GGA-PBEsol gives Ti3HfCN3 [I4mm, #107] a ρ(300 K) of 17.9 uOhm cm.
r²SCAN predicts that Pt3Zn [I4/mmm, #139] has a ρ(300 K) of 41.5 uOhm cm.
GGA-PBEsol gives Ti3VCN [Imm2] a ρ(300 K) of 48.7 uOhm cm.
GGA-PBEsol gives TiPt5P [P4/mmm, #123] (constrained to the ScPt5P lattice) a ρ(300 K) of 69.6 uOhm cm.
GGA-PBEsol predicts that MoIr2Si2 [P-3m1] has a ρ(300 K) of 28.7 uOhm cm.
r²SCAN gives AuAg3In2 [Amm2, #38] a ρ(300 K) of 8.4 uOhm cm.
r²SCAN predicts that ordered Hf0.25Ti0.75 [Cmcm, #63] has a ρ(300 K) of 53.8 uOhm cm.
GGA-PBEsol predicts that ordered Ti0.5Zr1.5Ga [Fmm2, #42] (constrained to the HfZr3Ga2 lattice) has a ρ(300 K) of 51.4 uOhm cm.
r²SCAN gives TiRhCu2Al8 [P422, #89] a ρ(300 K) of 48.5 uOhm cm.
GGA-PBEsol gives MgPt6Pd [Fm-3m, #225] a ρ(300 K) of 9.5 uOhm cm.
GGA-PBEsol predicts that RuIrCu [P4/nmm, #129] has a ρ(300 K) of 14.3 uOhm cm.
GGA-PBEsol predicts that Pd6GeSi2 [P-62m, #189] has a ρ(300 K) of 22.7 uOhm cm.
GGA-PBEsol gives VTa [Cmmm, #65] (constrained to the VMo lattice) a ρ(300 K) of 18.9 uOhm cm.
r²SCAN gives LaMg [Imma] a ρ(300 K) of 62.6 uOhm cm.
r²SCAN predicts that W4V2CN5 [P3m1] (on the lattice of Nb4V2CN5) has a ρ(300 K) of 36.2 uOhm cm.
r²SCAN gives HfPdAgAl [F-43m, #216] (constrained to the HfPdAgIn lattice) a ρ(300 K) of 49.0 uOhm cm.
r²SCAN gives ZrW2N3 [R32, #155] (constrained to the TiW2N3 lattice) a ρ(300 K) of 28.4 uOhm cm.
r²SCAN predicts that ZrTa2C2 [Immm, #71] has a ρ(300 K) of 17.4 uOhm cm.
r²SCAN gives Mo2BGa [P63/mmc, #194] a ρ(300 K) of 20.5 uOhm cm.
GGA-PBEsol gives Ta2Ni2Ga [Cmmm, #65] a ρ(300 K) of 23.7 uOhm cm.
GGA-PBEsol predicts that Sc3GaO [P63/mmc, #194] (remark: doubtful) has a ρ(300 K) of 119.6 uOhm cm.
r²SCAN gives Hf2ZrTaN4 [P3m1, #156] a ρ(300 K) of 39.9 uOhm cm.
r²SCAN gives Ta2WCN2 [Pm] (on the lattice of Ta2NbCN2) a ρ(300 K) of 17.5 uOhm cm.
GGA-PBEsol predicts that La3N2S [P-3m1, #164] has a ρ(300 K) of 33.1 uOhm cm.